First-principles data

* SiO2(101) (α-cristobalite, 4.9 single silanols/nm²), band of the O-H stretch of OH bonded to Hf (the highest in wavenumber of 3 such; one mode per cell) at the reacting site after the step O-HfCl(OH)2* + H2O → O-Hf(OH)3* + HCl (earlier: HfCl4 binds at O-H and loses Cl as HCl, then H2O replaces the grafted group's Cl with OH, releasing HCl (twice)), 1.6 nm² cell: GGA-PBEsol (remark: the product may have lower forms) mean length of the bonds involved in the stretch 0.964 Å
* the aqueous reaction H3PO4 + Sc(OH)2(OScF2(H2O))(H2O) → ScF2(OP(O)(OH)2)(H2O) + Sc(OH)3(H2O), undissociated molecules at 1 mol/L in pure water, no explicit solvent: LC-ωPBE-D3(BJ)/SMD//B3LYP-D4 (remark: checked against only a few measurements) Gibbs free energy change for the reaction at 25 °C -10.5 kJ/mol
* TiCl4 on Al-terminated Al3Ti(110) with a preadsorbed CH3 density of 7.1 × 10¹⁴ cm⁻², 1.4 nm² cell: optB88-vdW//rev-vdW-DF2 (remark: the same calculation in rev-vdW-DF2 missed its lab check on clean surfaces; the layer has a lower arrangement that the search missed; the layer is metastable) surface binding energy of the adsorbate, E_b (negative if bound) -0.48 eV
* Ru (P63/mmc), ordered alloy with Al on 1 of 16 Ru sites, neutral Ru15Al cell of symmetry P-6m2, in tension along [0001], other stresses relaxed: r²SCAN (remark: run without spin, though a magnetic state lies lower at the highest stress) volumetric strain at a tensile strain of 15% 8.5 %, volumetric strain at a tensile strain of 17.5% 10.0 %
* SiH3SiHSiH3 adsorbed on Co/Si-terminated CoSi(100) precovered with 1.3 iPr-amd per nm², 1.56 nm² cell, iPr-amd: N,N'-diisopropylacetamidinate: RPBE//rev-vdW-DF2 (remark: the same calculation in rev-vdW-DF2 missed its lab check on clean surfaces) formation energy relative to SiH4(g) and H2(g) -0.60 eV
* ZrC (Fm-3m), Si migration by the vacancy mechanism, on Zr's site, paired with a vacancy of Zr, rich limits set by the pure elements or spontaneous vacancies, ignoring other compounds: PBEsol on r²SCAN geometries (remark: the same calculation in r2SCAN missed its lab check; a lower path may be missing; diffusion in real samples may be far faster) diffusion activation energy at the equilibrium vacancy concentration under Zr-rich conditions 9.31 eV, diffusion activation energy at the equilibrium vacancy concentration under C-rich conditions 8.34 eV
* zinc-blende InP (F-43m), Mg on In's site next to Si on In's site, charge 0, Cs symmetry, local vibrational mode: the highest of 12 found about its light atoms, mainly a stretch of P-Si: r²SCAN (remark: further local modes may be missing) harmonic wavenumber 427 cm⁻¹, harmonic vibrational frequency (64-site supercell, single k-point) 427 cm⁻¹, harmonic wavenumber for ²⁸Si → ³⁰Si isotopic substitution at the Si atom of the defect 419 cm⁻¹
* amorphous In-Zn-O with In:Zn = 2:1, O atom (bonded to 2 In and 2 Zn at 2.01 to 2.20 Å), defect-free, quenched sample 5: r²SCAN (remark: such values missed their lab check; a learned potential made the glass) ¹⁷O QCC (C_Q) 1.09 MHz, asymmetry η_Q of the quadrupole coupling tensor 0.80